## CoRhTa (P6₃/mmc, hexagonal), -1.5% equibiaxial strain in (0001)
r²SCAN results
lattice constant a: 4.166 Å
c-axis lattice parameter: 5.341 Å
crystallographic density Dx: 14.18 g/cc
mean nearest-neighbor separation: 2.494 Å
smallest first-neighbour distance of rhodium: 2.671 Å
first-shell Rh bond distance (max.): 2.751 Å

## SnPdSe₂ (R-3m, rhombohedral)
GGA-PBEsol results
lattice constant a: 3.929 Å
c-axis lattice parameter: 18.63 Å
crystallographic density Dx: 7.661 g/cc
mean nearest-neighbor separation: 2.692 Å

## YSc5N6 (P-3m1)
r²SCAN results
lattice constant a: 3.229 Å
c-axis lattice parameter: 15.82 Å
crystallographic density Dx: 4.622 g/cc
mean nearest-neighbor separation: 2.276 Å

## 8H-SiC (P6₃mc, hexagonal)
HSE06 results
lattice constant a: 3.074 Å
c-axis lattice parameter: 20.10 Å
crystallographic density Dx: 3.238 g/cc
mean nearest-neighbor separation: 1.882 Å
experiment: a = 3.079, c = 20.147 Å (8H, 300 K); SiC (α (6H), P63mc): density 3.2 g/cm³